DFT results

bare anatase-phase TiO₂ (101) substrate, O atom (bonded to H and C, and to Ti of the surface; donating an H bond to O) of intact adsorbed acetylacetone (enol), adsorbate coverage of 0.86 per nm² by HSE06 ΔSCF on r²SCAN+rVV10 geometries (remark: not checked against measurements) → ΔBE of O 1s with respect to O bonded to H and C in isolated gas-phase acetylacetone 0.66 eV
a-InGaZnO (In:Ga:Zn = 2:1:3), O atom (neighbours Zn at 1.95 Å (which has 4 O), Zn at 1.99 Å (4 O), Zn at 2.05 Å (4 O), Ga at 2.14 Å (4 O); 2.55 Å from the defect) at an O vacancy holding one H (charge +1; as H on metal; the missing O was bonded to 2 In, 1 Ga and 1 Zn; nearest metals Ga at 1.7 Å, In at 2.2 Å, In at 2.5 Å, Zn at 2.5 Å and Ga at 3.2 Å) by HSE06 ΔSCF on r²SCAN geometries (remark: not checked against measurements; a learned potential made the glass; without the cell's charged background, about 0.2 eV higher per unit of positive charge) → O 1s binding energy relative to the average for oxygen in the defect-free film 0.05 eV
HfO2/SiO2 on Si0.5Ge0.5(001) strained to Si, O atom (bonded to 2 Si at 1.62 to 1.64 Å with an angle of 150°; 2.0 Å from the defect's centre; at the Si0.5Ge0.5/SiO2 interface at the channel's lower face) at a Si dangling bond (backed by one Ge, one O and one Si) with added F (charge 0; 0.2 Å into the amorphous SiO2 from the Si0.5Ge0.5/SiO2 interface at the channel's lower face) in a stack by r²SCAN ΔSCF on HSE06 geometries (remark: atoms' shifts narrowly missed their lab check; one small model of the interface; the alloy is an ordered stand-in) → O 1s XPS peak shift on the binding-energy scale, measured from the mean position inside the defect-free amorphous SiO₂ covering the top of the channel -1.10 eV
SiO₂ film on the Si(001) substrate, O atom (bonded to 2 Si at 1.62 to 1.65 Å with an angle of 137°; 2.3 Å from the defect's centre; 1.9 Å into the amorphous SiO2 from the interface) at a Si dangling bond (backed by three O) with added Br (charge 0; 2.9 Å into the amorphous SiO2 from the interface) in a stack by HSE06 ΔSCF (remark: atoms' shifts narrowly missed their lab check; one small model of the interface) → ΔEB(O 1s) relative to the same atom in the defect-free system 0.30 eV
amorphous SiO₂ with an orthorhombic Hf₀.₅Zr₀.₅O₂(100) overlayer, O atom (bonded to 1 Si at 1.58 Å and 1 Hf at 2.07 Å with an angle of 97°; 4.7 Å from the defect's centre; 0.5 Å into the amorphous SiO2 from the interface) at an O vacancy (charge -2; 3.0 Å into the orthorhombic Hf0.5Zr0.5O2 from the interface) in a stack by r²SCAN ΔSCF on HSE06 geometries (remark: atoms' shifts narrowly missed their lab check; one small model of the interface; the alloy is an ordered stand-in; includes this model's interface dipole) → O 1s BE shift with respect to the mean line of pristine o-Hf₀.₅Zr₀.₅O₂ -0.45 eV
(111) surface of iridium with 25% of its fcc hollows occupied by oxygen in a 2×2 superstructure, O atom (in OS; bonded to S) of reacted SOCl2 (split into ClOS (on Ir and O) and Cl (on Ir)), adsorbate coverage of 0.98 per nm² by RPBE ΔSCF on r²SCAN+rVV10 geometries (remark: not checked against measurements; other products may be lower) → ΔBE(O 1s) vs. O bonded to S in SOCl₂(g) (adsorbate-free surface work function Φ added) -2.84 eV
HfO2/SiO2 on Si(001), O atom (bonded to 3 Hf at 2.09 to 2.17 Å; 4.8 Å from the defect's centre; 3.3 Å into the amorphous HfO2 from the SiO2/HfO2 interface nearest the channel's upper face) at an O vacancy (charge 0; 2.7 Å into the amorphous HfO2 from the SiO2/HfO2 interface nearest the channel's upper face) in a stack by HSE06 ΔSCF (remark: atoms' shifts narrowly missed their lab check; one small model of the interface) → ΔEB(O 1s) relative to the same atom in the defect-free system -0.03 eV
bilayer of a-HfO₂ on top of a-InGa₃Zn₂O₈, O atom (bonded to 2 Ga at 1.86 to 1.93 Å and 1 Hf at 2.09 Å; 2.9 Å from the defect's centre; 0.7 Å into the amorphous InGa3Zn2O8 from the interface) at a Ga vacancy with added 2 H (charge -1; 2.9 Å into the amorphous InGa3Zn2O8 from the interface) in a stack by PBEsol ΔSCF on HSE06 geometries (remark: atoms' shifts narrowly missed their lab check; one small model of the interface; includes a wider rearrangement of the stack) → O 1s CLS vs. mean BE inside defect-free a-InGa₃Zn₂O₈ -0.05 eV, initial-state part of ΔEB(O 1s) w.r.t. the mean EB of interior sites in amorphous InGa₃Zn₂O₈ with the defect absent -0.21 eV, final-state contribution to the O 1s core-level shift relative to the mean line inside defect-free amorphous InGa₃Zn₂O₈ 0.16 eV
stack of ZrO₂ (monoclinic, (010) orientation) between TiN(001) electrodes with its oxygen content raised by 5.5 atoms/nm², O atom (bonded to 2 Zr at 1.98 to 2.39 Å and 1 Ti at 1.99 Å; 2.7 Å from the defect's centre; 2.1 Å into the monoclinic ZrO2(010) from the electrode's outer plane) at Cl on N's site (in the electrode's outer plane) in a stack by LAK ΔSCF on r²SCAN geometries (remark: atoms' shifts narrowly missed their lab check; one small model of the interface) → ΔEB(O 1s) relative to the same atom in the defect-free system -0.22 eV
β-Si₃N₄(0001) surface with 6.0 NH₂ and 6.0 NH groups per nm², O atom (in C9H21O3Ti; bonded to C and Ti; one of 3 alike) of the adsorbed product of the step N-H* + Ti(OiPr)4 → N-Ti(OiPr)3* + iPrOH, adsorbate coverage of 0.67 per nm² by HSE06 ΔSCF on r²SCAN+rVV10 geometries (remark: not checked against measurements; the product may have lower forms) → O 1s XPS chemical shift vs. O bonded to C and Ti in gaseous Ti(O-i-Pr)4 -0.91 eV
a-Al₂O₃/β-Ga₂O₃(2̄01), O atom (bonded to 3 Al at 1.77 to 1.83 Å; 4.0 Å from the defect's centre; 3.0 Å into the amorphous Al2O3 from the interface) at an O vacancy (charge +2; 2.6 Å into the amorphous Al2O3 from the interface) in a stack by HSE06 ΔSCF (remark: atoms' shifts narrowly missed their lab check; one small model of the interface; the glass has partly ordered; includes a wider rearrangement of the stack; includes this model's interface dipole) → O 1s CLS vs. the mean O 1s line in pristine β-Ga₂O₃ 1.56 eV
amorphous HfO₂/monolayer MoS₂ stack, O atom (bonded to 1 H at 0.97 Å and 2 Hf at 2.10 to 2.17 Å; bonded to the added H; 1.1 Å into the amorphous HfO2 from the interface) at Cl on S's site with added H (charge +1; spin moment 1 μB; 0.6 Å into the monolayer MoS2 from the interface) in a stack by PBEsol ΔSCF on HSE06+D3(BJ) geometries (remark: atoms' shifts narrowly missed their lab check; one small model of the interface; the mean of any spin-split line) → O 1s CLS vs. mean BE inside defect-free a-HfO₂ 1.45 eV
a-InGaZnO (In:Ga:Zn = 2:3:1), O atom (of a hydroxyl; neighbours Ga at 1.91 Å (which has 4 O), In at 2.25 Å (5 O), Zn at 2.45 Å (5 O); H at 0.982 Å; 0.98 Å from the defect) at interstitial H (charge +1; as a hydroxyl; nearest metals Ga at 2.5 Å, In at 2.7 Å, In at 2.9 Å, Zn at 3.1 Å and Ga at 3.1 Å) by r²SCAN ΔSCF (remark: a learned potential made the glass; without the cell's charged background, about 0.2 eV higher per unit of positive charge) → O 1s binding energy relative to the average for oxygen in the defect-free film 0.95 eV
amorphous In-Ga oxide (In:Ga = 2:1), O atom (neighbours Ga at 1.86 Å (which has 4 O), In at 2.10 Å (5 O), In at 2.14 Å (6 O)), defect-free, quenched sample 8 by HSE06 ΔSCF on r²SCAN geometries (remark: not checked against measurements; a learned potential made the glass) → O 1s binding energy relative to the average for oxygen in the defect-free film -0.13 eV
bilayer of a-Al₂O₃ on top of a-InGa₃Zn₂O₈, O atom (bonded to 2 Al at 1.76 to 1.86 Å and 1 Ga at 1.83 Å; 3.3 Å from the defect's centre; 0.1 Å into the amorphous Al2O3 from the interface) at an O vacancy with added NH (charge 0; 0.6 Å into the amorphous Al2O3 from the interface) in a stack by HSE06 ΔSCF (remark: atoms' shifts narrowly missed their lab check; one small model of the interface; includes a wider rearrangement of the stack) → O 1s CLS vs. mean BE inside defect-free a-Al₂O₃ 0.25 eV
α-cristobalite SiO2(101) with 4.9 single silanols per nm², O atom (in C3H9O5Si; bonded to 2 O) of the adsorbed product of the step O-SiMe(OMe)2* + O3 → O-Si(OMe)2(OOOMe)* (earlier: SiMe(OMe)3 binds at O-H and loses OMe as MeOH), coverage 0.61 per nm² by PBEsol ΔSCF on r²SCAN+rVV10 geometries (remark: not checked against measurements; the product may have lower forms; less sure, as electrons probably drifted into a level that the hole pulls down) → oxygen 1s core-level binding-energy shift relative to O bonded to 2 O in gaseous O₃ -6.55 eV
Al₂O₃/GaN(0001), O atom (bonded to 3 Al at 1.74 to 1.83 Å; 3.4 Å from the defect's centre; 1.4 Å into the amorphous Al2O3 from the interface at the N face (000-1) of GaN) at an N dangling bond (backed by three Ga) with O in place of the N (charge 0; 1.2 Å into the GaN from the interface at the N face (000-1) of GaN) in a stack by r²SCAN ΔSCF on HSE06 geometries (remark: atoms' shifts narrowly missed their lab check; one small model of the interface; the glass has partly ordered) → O 1s CLS vs. mean BE inside defect-free a-Al₂O₃ -0.08 eV
monoclinic HfO2(001) on amorphous SiO2, O atom (bonded to 1 Si at 1.71 Å and 2 Hf at 2.11 to 2.17 Å; 3.4 Å from the defect's centre; at the interface) at interstitial H (charge +1; 1.5 Å into the amorphous SiO2 from the interface) in a stack by PBEsol ΔSCF on HSE06 geometries (remark: atoms' shifts narrowly missed their lab check; one small model of the interface) → ΔBE of O 1s (reference: mean line inside monoclinic HfO₂, defect absent) 0.54 eV, O 1s core-level shift in the initial-state approximation, referenced to the average over interior sites of defect-free m-HfO₂ 0.07 eV, final-state contribution to the O 1s core-level shift relative to the average line inside defect-free monoclinic HfO₂ 0.47 eV
Ga-Zn-O in the amorphous phase (Ga:Zn at. ratio 2:1), O atom (neighbours Ga at 1.84 Å (which has 3 O), Zn at 1.86 Å (3 O), Zn at 1.93 Å (4 O); 2.34 Å from the defect) at an O vacancy (charge 0; the missing O was bonded to 2 Ga and 1 Zn; nearest metals Ga at 1.5 Å, Ga at 1.6 Å, Zn at 2.4 Å, Zn at 3.1 Å and Ga at 3.2 Å) by r²SCAN ΔSCF (remark: not checked against measurements; a learned potential made the glass) → O 1s binding energy relative to the average for oxygen in the defect-free film -0.52 eV
bilayer of a-Al₂O₃ on top of a-InGaZn₄O₇, O atom (bonded to 3 Zn at 1.96 to 2.04 Å and 1 In at 2.14 Å; 2.9 Å from the defect's centre; 2.8 Å into the amorphous InGaZn4O7 from the interface) at an O vacancy with added N (charge 0; spin moment 1 μB; 2.2 Å into the amorphous InGaZn4O7 from the interface) in a stack by PBEsol ΔSCF on HSE06 geometries (remark: atoms' shifts narrowly missed their lab check; one small model of the interface; the mean of any spin-split line) → O 1s CLS vs. mean BE inside defect-free a-InGaZn₄O₇ -0.43 eV
bilayer of a-HfO₂ on top of a-Al₂O₃, O atom (bonded to 1 Al at 1.80 Å and 3 Hf at 2.21 to 2.33 Å; 2.6 Å from the defect's centre; 1.5 Å into the amorphous HfO2 from the interface) at interstitial H (charge -1; 0.1 Å into the amorphous HfO2 from the interface) in a stack by PBEsol ΔSCF on HSE06 geometries (remark: atoms' shifts narrowly missed their lab check; one small model of the interface; includes a wider rearrangement of the stack) → ΔEB(O 1s) relative to the same atom in the defect-free system -0.14 eV, ΔEB^initial(O 1s) vs. the same atom without the defect -0.19 eV, final-state (screening) contribution to the O 1s binding energy shift relative to the same atom in the defect-free structure 0.05 eV
monoclinic HfO2 in P21/c, F on O's site next to La on Hf's site, charge 0, on the O site with 3 Hf at 2.04 to 2.14 Å, atom: O with 2 Hf at 1.98 to 2.09 Å and 1 La at 2.24 Å, 2.2 Å from the defect by HSE06 ΔSCF on r²SCAN geometries (remark: such values missed their lab check) → oxygen 1s core-electron binding energy minus its value at the same site in the defect-free lattice -0.41 eV, O 1s binding energy minus its site-averaged value in the defect-free lattice -0.67 eV
amorphous In-Zn oxide (In:Zn = 1:3), O atom (neighbours Zn at 1.88 Å (which has 4 O), Zn at 1.91 Å (3 O), Zn at 1.97 Å (4 O); 2.32 Å from the defect) at an O vacancy with one H 3.4 Å away (charge -1; as H on metal; the missing O was bonded to 4 Zn; the metals nearest to the vacant site are In at 1.8 Å, Zn at 1.9 Å, Zn at 1.9 Å, Zn at 2.7 Å and Zn at 3.1 Å) by LAK ΔSCF on r²SCAN geometries (remark: not checked against measurements; a learned potential made the glass; it may ionize in a larger cell; metals trap two of the electrons, and in HSE06 such forms are almost never as stable as charge +1; without the cell's charged background, about 0.2 eV higher per unit of positive charge) → O 1s binding energy relative to the average for oxygen in the defect-free film -1.38 eV
(101̄0)-oriented GaN whose outermost Ga atoms each carry one NH₂ and whose outermost N atoms each carry one H, O atom (bonded to N of the surface) of reacted O3 (split into H2NO (with NH2 from the slab, with no bond to the surface) and O2 (on Ga)), adsorbate coverage of 1.01 per nm² by HSE06 ΔSCF on r²SCAN+rVV10 geometries (remark: not checked against measurements; other products may be lower; less sure, as electrons probably drifted into a level that the hole pulls down) → O 1s core-electron binding energy shift (ΔCEBE) relative to O bound to O in an isolated O₃ molecule -4.52 eV